Computed values

compound  space group  system  functional  remark  result
(11-20) rhombohedral Ge2Te3 surface  R-3m  6.1 Å slab  GGA-PBEsol  -  theoretical band gap 0.00 eV
orthorhombic Cu2SiSe3  Cmc21  gallium dopant on a silicon site (Ga_{Si}), site fraction 1/6  LDA  doubtful: it includes the strain energy of another functional's geometry  substitution energy -0.53 eV
Au3In4  C2/m  neutral In vacancy (6-fold site), 28-atom cell, Au-rich  HSE  doubtful: it includes the strain energy of another functional's geometry  defect formation energy 1.21 eV
orthorhombic V2Cr2GaSe8  Imm2  -  HSE  -  net moment 0.69 μB/atom
monoclinic Ba2Ca3Ag2  C2/m  -  rev-vdW-DF2  doubtful: it relaxed to a cell whose proportions differ from the given one's by over 8%  bulk modulus 20 GPa
triclinic Mg10LaPd2  P-1  neutral hydrogen interstitial defect (H_{i}), periodic cell with 26 atoms  GGA-PBEsol  doubtful: it relaxed to a cell whose proportions differ from the given one's by over 8%  density of states within about 0.4 eV of the Fermi level 0.485 states/eV per atom
Pd5SnSe  P4/mmm  neutral Pd vacancy (11-fold site), 28-atom cell  GGA-PBEsol  -  density of states within about 0.4 eV of the Fermi level 0.542 states/eV per atom
trigonal TlGeVCl6  P312  -  r²SCAN  -  energy of formation -1.27 eV/atom
(110) tetragonal Nb5Mn4Ru surface  P4/mmm  4.3 Å slab  r²SCAN  -  net moment 0.67 μB/atom
tetragonal MnFe2Ni2  P4/mmm  -  MACE-MPA-0 (machine-learned potential)  doubtful: it relaxed to a cell whose proportions differ from the given one's by over 8%  shear modulus (Hill average) 89.11 GPa; Young's modulus (Hill average) 223.8 GPa; elastic constant C11 284.4 GPa; elastic constant C12 40.96 GPa; elastic constant C13 114.0 GPa; elastic constant C33 277.9 GPa
hexagonal MoPd5  P-62m  -  GGA-PBEsol  -  volume 14.5 Å³/atom
tetragonal Ti2Au  I4/mmm  neutral titanium vacancy (V_{Ti}), periodic cell with 27 atoms  r²SCAN  -  mean outward shift of the defect site's first shell of neighbours -0.053 Å; largest shift of a host atom 0.270 Å
(11-20) rhombohedral MgLa2SnO6 surface  R-3  11.4 Å slab  GGA-PBEsol  -  ionization energy 6.03 eV
cubic TiAu2Al  Fm-3m  -  HSE  -  theoretical band gap 0.00 eV
(100) monoclinic Mn2Fe3Ni2 surface  C2/m  4.9 Å slab  LDA  not the ground state  net moment 1.09 μB/atom
tetragonal Ni4Cu3  I4/mmm  -  EAM (force field)  -  lowest optical phonon at the zone centre (negative if imaginary) 83.57 cm⁻¹
Mg3ZnO4  C2/m  neutral Zn vacancy, 32-atom cell  r2SCAN+D3(BJ)-ATM  -  net spin moment of the cell 2 μB; largest spin moment on one atom 0.289 μB
tetragonal ZrNi2Si2  I4/mmm  iridium dopant on a silicon site (Ir_{Si}), site fraction 1/10  SevenNet-0 (machine-learned potential)  -  substitution energy 0.92 eV
NiAs-type titanium monosulphide  -  iron dopant on a titanium site (Fe_{Ti}), site fraction 1/18  r2SCAN+rVV10  -  spin polarisation near the Fermi level -1.03 %; largest spin moment on one atom 2.917 μB
Cs3AgF4  Immm  -  SevenNet-0 (machine-learned potential)  -  lowest optical phonon at the zone centre (negative if imaginary) 16.31 cm⁻¹
monoclinic Sc3Hf2NbN6  C2/m  -  GGA-PBEsol  -  volume 11.1 Å³/atom
monoclinic In5GaSe3S3  Cm  nanosheet, 1-layer  r2SCAN+D3(BJ)-ATM  -  energy of formation -0.66 eV/atom
TiIr2Cu  P4/mmm  Ni substituting for Cu, 1 in 8  BEEF-vdW  -  density of states within about 0.4 eV of the Fermi level 0.790 states/eV per atom
tetragonal Ti5MoCo4  P4/mmm  zirconium dopant on a titanium site (Zr_{Ti}) (site 2 of 3), site fraction 1/20  N12  -  density of states within about 0.4 eV of the Fermi level 1.140 states/eV per atom